AsMnSe$_4$ [No. 12] by r²SCAN+rVV10 → rms atomic displacement of manganese per Cartesian direction at 0 K 0.043 Å, rms atomic displacement of arsenic per Cartesian direction at 0 K 0.044 Å, rms atomic displacement of selenium per Cartesian direction at 0 K 0.044 Å
T2-phase B$_2$GeTa$_5$ by r²SCAN → rms atomic displacement of tantalum per Cartesian direction at 0 K 0.025 Å, rms atomic displacement of germanium per Cartesian direction at 0 K 0.033 Å, rms atomic displacement of boron per Cartesian direction at 0 K 0.057 Å
BiO$_6$Rh$_3$ [No. 65] by r²SCAN → rms atomic displacement of bismuth per Cartesian direction at 0 K 0.032 Å, rms atomic displacement of rhodium per Cartesian direction at 0 K 0.030 Å, rms atomic displacement of oxygen per Cartesian direction at 0 K 0.051 Å
CaFeGaO$_4$ [No. 63] by r²SCAN+U → rms atomic displacement of calcium per Cartesian direction at 0 K 0.046 Å, rms atomic displacement of iron per Cartesian direction at 0 K 0.041 Å, rms atomic displacement of gallium per Cartesian direction at 0 K 0.039 Å, rms atomic displacement of oxygen per Cartesian direction at 0 K 0.057 Å
Mg$_3$O$_4$V [No. 13] by r²SCAN+U → rms atomic displacement of magnesium per Cartesian direction at 0 K 0.047 Å, rms atomic displacement of vanadium per Cartesian direction at 0 K 0.037 Å, rms atomic displacement of oxygen per Cartesian direction at 0 K 0.051 Å
NiIrSbO6 [P42nm] by r²SCAN+U → rms atomic displacement of nickel per Cartesian direction at 0 K 0.036 Å, rms atomic displacement of iridium per Cartesian direction at 0 K 0.024 Å, rms atomic displacement of antimony per Cartesian direction at 0 K 0.028 Å, rms atomic displacement of oxygen per Cartesian direction at 0 K 0.052 Å
L12 Rh$_3$Ta by r²SCAN → rms atomic displacement of tantalum per Cartesian direction at 0 K 0.028 Å, rms atomic displacement of rhodium per Cartesian direction at 0 K 0.031 Å
RbInP2O7 [P21/c] by r²SCAN → rms atomic displacement of rubidium per Cartesian direction at 0 K 0.053 Å, rms atomic displacement of indium per Cartesian direction at 0 K 0.034 Å, rms atomic displacement of phosphorus per Cartesian direction at 0 K 0.042 Å, rms atomic displacement of oxygen per Cartesian direction at 0 K 0.063 Å
AgGaO$_2$ [No. 122] by r²SCAN → rms atomic displacement of silver per Cartesian direction at 0 K 0.054 Å, rms atomic displacement of gallium per Cartesian direction at 0 K 0.040 Å, rms atomic displacement of oxygen per Cartesian direction at 0 K 0.060 Å
triple perovskite Ba$_3$Nb$_2$NiO$_9$ by r²SCAN+U → rms atomic displacement of barium per Cartesian direction at 0 K 0.035 Å, rms atomic displacement of nickel per Cartesian direction at 0 K 0.040 Å, rms atomic displacement of niobium per Cartesian direction at 0 K 0.031 Å, rms atomic displacement of oxygen per Cartesian direction at 0 K 0.058 Å
CaN$_6$ [No. 70] by r²SCAN → rms atomic displacement of calcium per Cartesian direction at 0 K 0.051 Å, rms atomic displacement of nitrogen per Cartesian direction at 0 K 0.068 Å
S$_4$Y$_2$Zn thiospinel by r²SCAN → rms atomic displacement of yttrium per Cartesian direction at 0 K 0.041 Å, rms atomic displacement of zinc per Cartesian direction at 0 K 0.048 Å, rms atomic displacement of sulfur per Cartesian direction at 0 K 0.052 Å